DFT results

r2SCAN meta-GGA run on NiFr2O2 in I4/mmm, No. 139 finished: a = 4.494 angstrom, c lattice constant = 13.83 angstrom